formula	symmetry	system	functional	remark	total mass-weighted distortion ΔQ (+2/+1) [amu^½ Å]	max. atomic displacement, +2/+1 [angstrom]
monoclinic HfO2	P21/c, monoclinic	N_O center, on the O site with 3 Hf neighbours at a mean 2.08 Å, net spin 1 μB at charge +2 and 0 μB at charge +1, in a metastable form at charge +2	DFT (r2SCAN)	one charge is never the lowest (negative U)	2.55	0.17